DFT results

Formula; System; Functional; Remark; Initial-state contribution to the O 1s binding energy shift from the average over O atoms in the defect-free film [eV]; Change in the atom's initial-state O 1s binding energy on introducing the defect [eV]
amorphous InGaZnO4 (a-InGaZnO4); "O atom (bonded to 1 In, 1 Ga and 1 Zn; 1.76 Å from the defect) at interstitial H (charge +1; as a hydroxyl; nearest metals Ga at 2.5 Å, Zn at 2.5 Å, Zn at 2.5 Å, Zn at 2.6 Å and Ga at 3.0 Å)"; r²SCAN; "not checked against measurements; a learned potential made the glass; without the cell's charged background, about 0.2 eV higher per unit of positive charge; with the core hole its sign may differ"; 0.28; 0.55